Calculated properties

r2SCAN run on regular Si-Si bond with added OH near the interface of Si4O5N2 on Si(001), 1.0 Å into the Si from interface 1 (remark: one site in one model; shallow levels aren't counted; a lower structure may be missing; the defect moves or rebonds away from this site) finished: stable charge state q for E_F = E_V (Si) = 1 e, q(E_F = E_C), Si = -1 e
TASK run on a Si dangling bond (backed by two O and one Si) with added O near the interface of SiO2 on Si(001) (model 2), 0.9 Å into the amorphous SiO2 from interface 1 (remark: one site in one model; shallow levels aren't counted; a lower structure may be missing; the passivant also bonds to other atoms) finished: stable charge state q for E_F = E_V (Si) = 1 e, q(E_F = E_C), Si = -1 e